Calculations on an O vacancy in amorphous Ga-Zn oxide (Ga:Zn = 5:1) (174-atom sample no. 7) with HISS + transition-state theory with r2SCAN prefactors (remark: a learned potential made the glass; not checked against measurements) yield a log10 D (cm²/s) at 100 °C, q = +2 of -21.8 and a log10 D (cm²/s) at 200 °C, q = +2 of -17.3. Calculations on an O vacancy defect near the interface of an amorphous SiO2 film with a β-Ga2O3(-201) substrate (1.7 Å into the β-Ga2O3 from interface 1, total charge 0, reaction: the O vacancy + H2 → 2 H on its cations) with RPBE (remark: one path at one site in one model; not checked against measurements) yield a TS energy referenced to the separated reactants, neutral site and gas-phase H2 of 2.66 eV and an EFS relative to neutral site + H2(g) of 1.02 eV. Calculations on the gas-phase adduct of BBr3 with H2O2 preceding protonolysis to BBr2OOH and HBr (singlet) with PW6B95-D3(BJ)//ωB97X-D3(BJ) (remark: not checked against measurements) yield a relative enthalpy at 298 K (vs. separated reactants) of -29.5 kJ mol⁻¹. With CCSD(T)//ωB97X-D3(BJ), we obtain for the gas-phase dissociative ionization e⁻ + GeMe3(SMe) → GeMe3⁺ + SMe + 2 e⁻ (remark: not checked against measurements) a thermodynamic threshold (T = 0 K) of 9.76 eV. Calculations on a Sn–Ge defect pair (Sn_{Si}–Ge_{Si}) in low quartz (SiO2) (net spin 1 μB at charge -1 and 0 μB at charge -2) with HSE06 hybrid DFT (remark: the same atoms are lower as another defect) yield a generalised configuration coordinate offset ΔQ between the -1 and -2 charge states of 3.55 amu^½ Å and a peak atomic displacement for the -1/-2 charge-state pair of 0.33 Å. Calculations on C2H5 on the (110) surface of molybdenum precovered with 10.7 CO species per nm² (1.12 nm² cell) with rev-vdW-DF2 yield a total net Bader charge summed over the adsorbate atoms of -0.31 e, an adsorption-induced work function change of -0.19 eV and a highest harmonic vibrational frequency of the adsorbate of 3060 cm-1. With r2SCAN+rVV10, we obtain for the ligand transfer O* + COF2 → O-COF* + F*, which hands F to a top Al atom (originally bonded to 3 O) on bare amorphous Al2O3 (1.11 nm² cell) (remark: one patch of a glass that a learned potential made) a F-Al distance of the newly formed bond in the product of 1.67 Å and a C-O distance of the newly formed bond in the product of 1.28 Å. Calculations on an O atom (of a hydroxyl; neighbours Ga at 2.00 Å (which has 5 O), Zn at 2.10 Å (4 O), Zn at 2.15 Å (3 O); H at 0.987 Å; 0.99 Å from the defect) at interstitial H (charge -1; as a hydroxyl; nearest metals Zn at 2.6 Å, Zn at 2.6 Å, Zn at 2.6 Å, Ga at 2.6 Å and Zn at 2.8 Å) in amorphous InGaZnO_x (In/Ga/Zn molar ratio 1/3/6) with HSE06 ΔSCF on r2SCAN geometries (remark: a learned potential made the glass; it may ionize in a larger cell; metals trap two of the electrons, and in HSE06 such forms are almost never as stable as charge +1; includes a lasting rearrangement of the glass; without the cell's charged background, about 0.2 eV higher per unit of positive charge) yield an O 1s core-level binding energy shift relative to the O average in the defect-free film of 0.80 eV. Calculations on the ligand transfer F* + SiCl2(CH3)2 → Cl* + SiFCl(CH3)2, which hands Cl to a top Ga atom (originally bonded to 3 N and 3 F) on GaN(0001) with F:Ga(top) = 3:4 (1.40 nm² cell) with r2SCAN+rVV10 (remark: this method missed its lab check on barriers; a higher saddle may lie on the way; other bonds change too; the polar slab has an unscreened field) yield an activation barrier relative to the adsorbed state of 0.44 eV, an apparent activation barrier relative to the separated reactants of -0.98 eV, a reverse activation energy from the adsorbed products of 1.17 eV and an overall activation barrier including product desorption (maximum energy increase from any state to a subsequent one) of 1.33 eV. Calculations on a single Pd adatom at an A step (with a square microfacet) of Ag(111) with transition-state theory on r2SCAN+rVV10 (remark: this method missed its lab check on barriers) yield a hopping rate per path along the step edge, at its foot, at 25 °C of 69000 s⁻¹, a hopping rate per path along the step edge, at its foot, at 100 °C of 2.4e+06 s⁻¹, a hopping rate per path along the step edge, at its foot, at 250 °C of 1.4e+08 s⁻¹ and a hopping rate per path along the step edge, at its foot, at 400 °C of 1.3e+09 s⁻¹. Calculations on a Ga atom (bonded to 5 O; 3.85 Å from the defect) at an O vacancy with one H 2.6 Å away (charge -1; as H on metal; the missing O was bonded to 2 In and 2 Zn; the metals nearest to the vacant site are In at 1.6 Å, In at 2.0 Å, Zn at 2.2 Å, Zn at 2.3 Å and Ga at 3.4 Å) in underdense amorphous InGaZnO4 of density 5.24 g/cm³ with LAK on r2SCAN geometries (remark: such values missed their lab check; a learned potential made the glass; metals trap two of the electrons, and in HSE06 such forms are almost never as stable as charge +1) yield a C_Q (e²qQ/h) of ⁷¹Ga of -16.9 MHz. Calculations on an In atom (neighbours O at 2.14, 2.21, 2.21, 2.21, 2.28 and 2.29 Å; nearest metal Ga at 3.05 Å; 3.4 Å from the defect) at interstitial H (charge +1; as a hydroxyl; nearest metals Zn at 2.3 Å, Ga at 2.5 Å, In at 2.6 Å, In at 3.4 Å and In at 3.4 Å) in amorphous InGaZnO_x (In/Ga/Zn molar ratio 4/1/1) with LAK on r2SCAN geometries (remark: such values missed their lab check, which had only other elements; a learned potential made the glass; includes a lasting rearrangement of the glass) yield a C_Q(¹¹⁵In) of 199 MHz and an electric field gradient asymmetry parameter of 0.81. Calculations on isolated Ti(ads) at step B (triangular microfacet) of Ru(0001) with RPBE (remark: the same calculation in r2SCAN+rVV10 missed its lab check on barriers) yield an energy barrier for adatom hops across the upper terrace of 0.354 eV, a ledge diffusion barrier, hopping at the foot of the step of 0.202 eV, a step-descent barrier by hopping, from the upper step edge of 0.751 eV, an additional step-edge barrier for hopping down, taken as descent saddle energy minus terrace saddle energy of 0.586 eV, a step-edge exchange barrier for downward transport, referenced to the adatom at the upper edge of 0.565 eV and an ESB for descent by exchange (descent transition state relative to terrace transition state) of 0.400 eV. Calculations on Ge in an interstitial position (Ge_{i}) in zircon (ZrSiO4) (in the lowest form on its migration path) with HSE06 hybrid DFT (remark: a rival form or path lies close; not checked against measurements) yield a P_min (q = 0), lowest principal value of the elastic dipole tensor Pij (P > 0 for expansion) of 13.1 eV, a middle principal value of the elastic dipole tensor Pij at q = 0 (positive = expands the crystal) of 20.7 eV and a largest principal value of the elastic dipole tensor in charge state 0 (positive for lattice expansion) of 26.7 eV. With LAK on r2SCAN geometries, we obtain for an O atom (bonded to 1 Ga and 2 Zn; 2.99 Å from the defect) at an O vacancy holding one H (charge +1; as H on metal; the missing O was bonded to 2 Ga and 1 Zn; nearest metals Ga at 1.7 Å, Zn at 1.8 Å, Ga at 3.0 Å, Zn at 3.3 Å and Ga at 3.5 Å) in amorphous Ga-Zn mixed oxide with a molar Ga-to-Zn ratio of 2:1 (remark: such values missed their lab check; a learned potential made the glass) a ¹⁷O QCC (C_Q) of 4.86 MHz. With harmonic transition-state theory on r2SCAN+rVV10//rev-vdW-DF2, we obtain for CH2CHCH2(ads) → CH2CHCH(ads) + H(ads) on Al/Cu-terminated θ-CuAl2(101) (remark: the same calculation in rev-vdW-DF2 missed its lab check on barriers; the surface itself rearranges) a log10 of the rate constant of the forward reaction in s⁻¹ at 200 °C of 2.1, a log10 of the rate constant of the forward reaction in s⁻¹ at 300 °C of 4.0 and a log10 of the rate constant of the forward reaction in s⁻¹ at 400 °C of 5.3. With PBEsol ΔSCF on r2SCAN+rVV10 geometries, we obtain for a surface Ga atom (bonded to 2 As, and to F and N of the adsorbate; 0.2 Å below the adsorbate-free surface's top heavy atom) beside reacted NF3 (split into FN (on As and Ga) and 2 × F (on Ga)) on clean (110) surface of GaAs (coverage 0.74 per nm²) (remark: its lab check passed, but had no case like this; its calibration, in a metal, may not carry over; other products may be lower) a Ga 2p3/2 core ionization energy (relative to the vacuum level of the surface with no adsorbate, calibrated using one experimental peak) of 1121.57 eV. Calculations on a vacancy–S defect pair (V_{Al}–S_{N}) in wurtzite AlN (charge -1, spin 1/2, about C1 symmetry, nucleus: N with 4 Al at 1.88 to 1.90 Å, 2.89 Å from the atom with the most spin, the higher in isotropic coupling's size of 2 such) with r2SCAN on HSE06 geometries yield a ¹⁴N nuclear quadrupole coupling constant of 0.13 MHz and an integrated spin magnetization in the atom's Voronoi volume of 0.042 electrons. With binary-encounter-Bethe (BEB) theory on G0W0 levels//ωB97X-D3(BJ), we obtain for gaseous TaFCl3 (name: trichlorofluorotantalum) (remark: not checked against measurements) a kiz (Maxwellian, Te = 2 eV) of 3.8e-16 m³/s, a kiz (Maxwellian, Te = 3 eV) of 3e-15 m³/s, a kiz (Maxwellian, Te = 5 eV) of 2e-14 m³/s and a kiz (Maxwellian, Te = 10 eV) of 1.1e-13 m³/s. Calculations on RuCp2 adsorbed on bare tetragonal W2N(001), of the β-Mo2N type (coverage 0.68 per nm², intact) with rev-vdW-DF2 (remark: the same calculation in r2SCAN+rVV10 missed its lab check; partly dissociated, with a bond stretched by over 18%; the surface is metastable, as it has a lower form) yield an electronic adsorption energy ΔE_ads, exothermic negative of -3.57 eV. Calculations on a C atom (in C4H12NSi; bonded to 3 H and Si, and to Ta of the surface) of reacted SiMe2(NMe2)2 (split into C4H12NSi (on Ta), C2H5N (on Ta) and H (on Ta)) on clean Ta(110) (coverage 0.81 per nm²) with r2SCAN ΔSCF on r2SCAN+rVV10 geometries (remark: its lab check passed, but had no case like this; other products may be lower) yield a BE(C 1s) relative to the Fermi edge with single-line experimental calibration of 284.03 eV. With HISS, we obtain for a Ti–Mg defect pair (Ti_{Hf}–Mg_{Hf}) in baddeleyite-type HfO2 (net spin 1 μB at charge -1 and 0 μB at charge -2) (remark: one charge is never the lowest (negative U); such values missed their lab check) a spectral width of the emission at T = 0 K (e⁻ capture, initial q = -1) of 0.58 eV. With optB86b-vdW on r2SCAN geometries, we obtain for Cr diffusion via vacancies in Os (space group #194) (on Os's site, paired with a vacancy of Os) a local magnetic moment on Cr in the most stable configuration of 0 μB. Calculations on a Zn atom (bonded to 4 O; 2.96 Å from the defect) at an O vacancy (charge +2; the missing O was bonded to 2 Ga and 1 Zn; nearest metals Ga at 1.6 Å, Ga at 2.0 Å, Zn at 2.0 Å, Zn at 3.0 Å and Zn at 3.4 Å) in amorphous Ga-Zn mixed oxide with a molar Ga-to-Zn ratio of 1:1 with r2SCAN meta-GGA (remark: such values missed their lab check; a learned potential made the glass; includes a lasting rearrangement of the glass) yield a ⁶⁷Zn C_Q of 20.7 MHz and an electric field gradient asymmetry parameter of 0.34.